DFT results

With SevenNet-0+D3(BJ) (machine-learned potential), we obtain for a two-dimensional (2D) nanosheet of ordered Hf₀.₂₅Zr₀.₂₅Ti₀.₅Se₂ a mixing enthalpy ΔH_mix with respect to HfTiSe₄ and ZrTiSe₄ in the same 2D structure of 0.504 meV/atom.